DFT results

| crystal | symmetry | theory | magnetic moment per atom [μ_B/atom] |
|---|---|---|---|
| rhombohedral Cs₂HfZr₃O₉ (cesium hafnium zirconium oxide) | R3m | r²SCAN | 0.00 |